OH⁻-mediated Si–N bond breaking in the Si(NH2)F2-NH2 cluster model of silicon nitride in water, 3 additional explicit water molecules, 1 M etchant, associative mechanism by ωB97M-V/SMD//B3LYP-D4 (remark: this method missed its lab check) -> Eel(product complex) − Eel(separated reactants) -156.8 kJ/mol
F⁻-induced Ge–O bond scission in the GeO2 model cluster Ge(OH)3-OGeH3 in water, 3 additional explicit water molecules, 1 M etchant, associative mechanism by ωB97M-V/SMD//B3LYP-D4 (remark: this method missed its lab check) -> Eel(product complex) − Eel(separated reactants) -63.3 kJ/mol
attack of OH⁻ in water that breaks the Si-Si dimer bond (SiH-Si) of a nine-atom Si(100) cage capped with H (a silicon cluster model), 3 additional explicit water molecules, 1 M etchant, associative mechanism by ωB97M-V/SMD//B3LYP-D4 (remark: this method missed its lab check) -> Eel(product complex) − Eel(separated reactants) -120.0 kJ/mol
the aqueous cleavage of the Si-O bond of Si(OH)3-OZr(OH)3 (a cluster model of a silicate of Zr) by water (helped by H3PO4), 3 further explicit waters, etchant at 1 mol/L, associative path by ωB97M-V/SMD//B3LYP-D4 (remark: this method missed its lab check; includes the metal's uptake of water; the metal may hold too few waters; forms with a further bridge, which can be much lower, were left out) -> Eel(product complex) − Eel(separated reactants) -157.3 kJ/mol
wet-etch step in which aqueous NH2OH, reacting through its O, breaks the Si-O bond of Si(OH)2F-OSi(OH)3 (cluster model for SiO2), 3 additional explicit water molecules, 1 M etchant, associative mechanism by ωB97M-V/SMD//B3LYP-D4 (remark: this method missed its lab check) -> Eel(product complex) − Eel(separated reactants) -31.5 kJ/mol
Si-C bond breaking by HF(aq) in SiCN modeled as a Si(NH2)3-CH2SiH3 cluster, 3 additional explicit water molecules, 1 M etchant, associative mechanism by ωB97M-V/SMD//B3LYP-D4 (remark: this method missed its lab check) -> Eel(product complex) − Eel(separated reactants) -202.3 kJ/mol
aqueous cleavage of the Ga-O bond of [Ga(OH)3-OSi(OH)3]⁻ (a cluster model of a silicate of Ga) by H2O2 (keeping its O-O bond), 3 additional explicit water molecules, 1 M etchant, pathway in which the metal first binds the incoming group by ωB97M-V/SMD//B3LYP-D4 (remark: this method missed its lab check; includes the metal's uptake of water; the metal may hold too few waters; forms with a further bridge, which can be much lower, were left out) -> Eel(product complex) − Eel(separated reactants) -44.8 kJ/mol
breaking of the Si-N bond by F⁻(aq) in silicon nitride modeled as the cluster Si(NHSiH3)2(NH2)-NH2, 3 additional explicit water molecules, 1 M etchant, associative mechanism by ωB97M-V/SMD//B3LYP-D4 (remark: this method missed its lab check) -> Eel(product complex) − Eel(separated reactants) -90.6 kJ/mol
silicon nitride wet-etch step in which aqueous HF with HCl breaks the Si-N bond of the model cluster Si(NHSiH3)2F-NHSiH3, extra explicit H2O: 3, etchant: 1 mol/L, preassociated, mechanism: associative by ωB97M-V/SMD//B3LYP-D4 (remark: this method missed its lab check) -> Eel(product complex) − Eel(separated reactants) -162.0 kJ/mol
the aqueous cleavage of the In-O bond of [In(OH)3-OSi(OH)3]⁻ (a cluster model of a silicate of In) by H2O2 (keeping its O-O bond), 3 further explicit waters, etchant at 1 mol/L, a path on which the metal first binds the new group by ωB97M-V/SMD//B3LYP-D4 (remark: this method missed its lab check; includes the metal's uptake of water; the metal may hold too few waters; forms with a further bridge, which can be much lower, were left out) -> Eel(product complex) − Eel(separated reactants) -62.7 kJ/mol
aqueous cleavage of the Sc-N bond of Sc(OH)2(H2O)-NHSc(OH)2(H2O) (a cluster model of ScN) by H2O2 (keeping its O-O bond), 3 additional explicit water molecules, 1 M etchant, pathway in which the metal first binds the incoming group by ωB97M-V/SMD//B3LYP-D4 (remark: this method missed its lab check; includes the metal's uptake of water; the metal may hold too few waters; forms with a further bridge, which can be much lower, were left out) -> Eel(product complex) − Eel(separated reactants) -185.9 kJ/mol
Si–N scission of a water-solvated silicon nitride cluster (Si(NH2)2F-NHSiH3) by H3PO4 in combination with the H3O⁺ cation, extra explicit H2O: 3, etchant: 1 mol/L, preassociated, mechanism: associative by ωB97M-V/SMD//B3LYP-D4 (remark: this method missed its lab check) -> Eel(product complex) − Eel(separated reactants) -208.4 kJ/mol
aqueous oxidation of the Si-Si bond of Si(OH)-Si at a corner of a ten-atom cage cut from silicon and capped with H, as on a (111) face (a cluster model of silicon) by H2O2, 3 additional explicit water molecules, 1 M etchant, stepwise oxidation by ωB97M-V/SMD//B3LYP-D4 (remark: this method missed its lab check) -> Eel(product complex) − Eel(separated reactants) -544.4 kJ/mol
hydrolysis of the Si–C bond of SiF3-CH3 (a low-k organosilicate cluster model) in aqueous solution, associative route in pure H₂O, 2 explicit waters in addition to the reactants by ωB97M-V/SMD//B3LYP-D4 (remark: this method missed its lab check) -> Eel(product complex) − Eel(separated reactants) -99.4 kJ/mol
the aqueous cleavage of the Sc-O bond of Sc(OH)F(H2O)-OSc(OH)2(H2O) (a cluster model of Sc2O3) by HF2⁻, 3 further explicit waters, etchant at 1 mol/L, a path on which the metal first binds the new group by ωB97M-V/SMD//B3LYP-D4 (remark: this method missed its lab check; includes the metal's uptake of water; the metal may hold too few waters; forms with a further bridge, which can be much lower, were left out) -> Eel(product complex) − Eel(separated reactants) -206.9 kJ/mol
aqueous reaction between the OH⁻ anion and Si(OH)F2-H that breaks the Si–H bond, 3 additional explicit water molecules, 1 M etchant, associative mechanism by ωB97M-V/SMD//B3LYP-D4 (remark: this method missed its lab check) -> Eel(product complex) − Eel(separated reactants) -192.9 kJ/mol